Computed values

Calculations on Mo3WS5Se3 in Pm with HSE06 yield a calculated band gap of 1.29 eV.
With r2SCAN+D3(BJ), we obtain for a sheet of W4SSe7 in Cm (1 layer) a calculated band gap of 1.70 eV.